{"compound": "4H-SiC", "system": "titanium on the silicon site, polytype 4H, quasicubic (k) site of the Si sublattice, defect charge -1, total spin 1/2, local symmetry ≈ C1", "method": "r²SCAN on HSE06 geometries", "remark": "not fully relaxed; sensitive to the k-mesh", "total net spin on carbon atoms [electrons]": 0.11, "total net spin on silicon atoms [electrons]": 0.18, "total net spin on titanium atoms [electrons]": 0.72}
{"compound": "low quartz (SiO2)", "system": "gallium on the silicon site neighboring carbon on the silicon site, q = 0, S = 1/2, approximately C1 symmetry", "method": "DD-PBE0 on HSE06 geometries", "total net spin on carbon atoms [electrons]": 0.00, "total net spin on gallium atoms [electrons]": 0.00, "total net spin on oxygen atoms [electrons]": 1.00, "total net spin on silicon atoms [electrons]": 0.00}